DFT results

When Nb2RuAu (P4/mmm) is calculated with DFT-r2SCAN, the interband part of Im ε(ω) at a photon energy of 3 eV is 21 and the interband part of Im ε(ω) at a photon energy of 5 eV is 11. We ran DFT-r2SCAN on La6Ag5Al (Cmmm) and found that its interband part of Im ε(ω) at a photon energy of 0.5 eV is 72, its interband part of Im ε(ω) at a photon energy of 0.75 eV is 40, its interband part of Im ε(ω) at a photon energy of 1 eV is 27, its interband part of Im ε(ω) at a photon energy of 1.25 eV is 25, its interband part of Im ε(ω) at a photon energy of 1.5 eV is 21 and its interband part of Im ε(ω) at a photon energy of 2 eV is 14. When LaMg10Pd2 (Fmmm) is calculated with DFT-r2SCAN, the interband part of Im ε(ω) at a photon energy of 3 eV is 8.9 and the interband part of Im ε(ω) at a photon energy of 5 eV is 2.6. We ran r2SCAN+rVV10 on CaNi4Bi12 (Im-3) and found that its interband part of Im ε(ω) at a photon energy of 0.5 eV is 105, its interband part of Im ε(ω) at a photon energy of 0.75 eV is 61, its interband part of Im ε(ω) at a photon energy of 1 eV is 54, its interband part of Im ε(ω) at a photon energy of 1.25 eV is 47, its interband part of Im ε(ω) at a photon energy of 1.5 eV is 35 and its interband part of Im ε(ω) at a photon energy of 2 eV is 25. When BaYAg10 (Pmmm) is calculated with DFT-r2SCAN, the interband part of Im ε(ω) at a photon energy of 0.5 eV is 83, the interband part of Im ε(ω) at a photon energy of 0.75 eV is 49, the interband part of Im ε(ω) at a photon energy of 1 eV is 25, the interband part of Im ε(ω) at a photon energy of 1.25 eV is 18, the interband part of Im ε(ω) at a photon energy of 1.5 eV is 13 and the interband part of Im ε(ω) at a photon energy of 2 eV is 7.0. When Sc6Sb5Te (C2/m) is calculated with r2SCAN+rVV10, the interband part of Im ε(ω) at a photon energy of 3 eV is 13 and the interband part of Im ε(ω) at a photon energy of 5 eV is 7.0. We ran r2SCAN+rVV10 on Rb2Zn5Sb4 (Cmcm) and found that its interband part of Im ε(ω) at a photon energy of 0.5 eV is 0.46, its interband part of Im ε(ω) at a photon energy of 0.75 eV is 0.77, its interband part of Im ε(ω) at a photon energy of 1 eV is 2.4, its interband part of Im ε(ω) at a photon energy of 1.25 eV is 6.2, its interband part of Im ε(ω) at a photon energy of 1.5 eV is 12 and its interband part of Im ε(ω) at a photon energy of 2 eV is 14. When Sc5Mg2Ir2In (P4/mbm) is calculated with DFT-r2SCAN, the interband part of Im ε(ω) at a photon energy of 0.5 eV is 101, the interband part of Im ε(ω) at a photon energy of 0.75 eV is 48, the interband part of Im ε(ω) at a photon energy of 1 eV is 26, the interband part of Im ε(ω) at a photon energy of 1.25 eV is 19, the interband part of Im ε(ω) at a photon energy of 1.5 eV is 17 and the interband part of Im ε(ω) at a photon energy of 2 eV is 15. When BaAuInGa2 (Imm2) is calculated with DFT-r2SCAN, the interband part of Im ε(ω) at a photon energy of 0.5 eV is 36, the interband part of Im ε(ω) at a photon energy of 0.75 eV is 21, the interband part of Im ε(ω) at a photon energy of 1 eV is 24, the interband part of Im ε(ω) at a photon energy of 1.25 eV is 31, the interband part of Im ε(ω) at a photon energy of 1.5 eV is 31 and the interband part of Im ε(ω) at a photon energy of 2 eV is 16. When MgRhPtGa (F-43m) is calculated with DFT-r2SCAN, the interband part of Im ε(ω) at a photon energy of 0.5 eV is 34, the interband part of Im ε(ω) at a photon energy of 0.75 eV is 28, the interband part of Im ε(ω) at a photon energy of 1 eV is 22, the interband part of Im ε(ω) at a photon energy of 1.25 eV is 20, the interband part of Im ε(ω) at a photon energy of 1.5 eV is 18 and the interband part of Im ε(ω) at a photon energy of 2 eV is 15. When MgTi2In3 (P4/mmm) is calculated with DFT-r2SCAN, the interband part of Im ε(ω) at a photon energy of 0.5 eV is 50, the interband part of Im ε(ω) at a photon energy of 0.75 eV is 55, the interband part of Im ε(ω) at a photon energy of 1 eV is 34, the interband part of Im ε(ω) at a photon energy of 1.25 eV is 29, the interband part of Im ε(ω) at a photon energy of 1.5 eV is 23 and the interband part of Im ε(ω) at a photon energy of 2 eV is 27. We ran DFT-r2SCAN on YAlSi (P-6m2) and found that its interband part of Im ε(ω) at a photon energy of 3 eV is 12 and its interband part of Im ε(ω) at a photon energy of 5 eV is 9.2. We ran DFT-r2SCAN on Mg2ZrSn (P4/mmm) and found that its interband part of Im ε(ω) at a photon energy of 0.5 eV is 36, its interband part of Im ε(ω) at a photon energy of 0.75 eV is 20, its interband part of Im ε(ω) at a photon energy of 1 eV is 19, its interband part of Im ε(ω) at a photon energy of 1.25 eV is 20, its interband part of Im ε(ω) at a photon energy of 1.5 eV is 18 and its interband part of Im ε(ω) at a photon energy of 2 eV is 15. When RhGaAl2 (Cmcm) is calculated with DFT-r2SCAN, the interband part of Im ε(ω) at a photon energy of 0.5 eV is 34, the interband part of Im ε(ω) at a photon energy of 0.75 eV is 22, the interband part of Im ε(ω) at a photon energy of 1 eV is 21, the interband part of Im ε(ω) at a photon energy of 1.25 eV is 27, the interband part of Im ε(ω) at a photon energy of 1.5 eV is 27 and the interband part of Im ε(ω) at a photon energy of 2 eV is 22. We ran DFT-r2SCAN on Zn8Al (I4/mmm) and found that its interband part of Im ε(ω) at a photon energy of 0.5 eV is 170, its interband part of Im ε(ω) at a photon energy of 0.75 eV is 46, its interband part of Im ε(ω) at a photon energy of 1 eV is 18, its interband part of Im ε(ω) at a photon energy of 1.25 eV is 8.9, its interband part of Im ε(ω) at a photon energy of 1.5 eV is 5.2 and its interband part of Im ε(ω) at a photon energy of 2 eV is 2.8. When Tb4CoCd (F-43m) is calculated with DFT-r2SCAN, the interband part of Im ε(ω) at a photon energy of 0.5 eV is 79, the interband part of Im ε(ω) at a photon energy of 0.75 eV is 52, the interband part of Im ε(ω) at a photon energy of 1 eV is 44, the interband part of Im ε(ω) at a photon energy of 1.25 eV is 34, the interband part of Im ε(ω) at a photon energy of 1.5 eV is 25 and the interband part of Im ε(ω) at a photon energy of 2 eV is 20.